First-principles data

We ran r2SCAN+U on MnNi2Cl6 in P-31m and found that its calculated electronic band gap is 2.87 eV.

We ran r2SCAN on sodium metaborate in P21/c and found that its calculated smallest direct band-gap energy Eg,dir is 5.44 eV.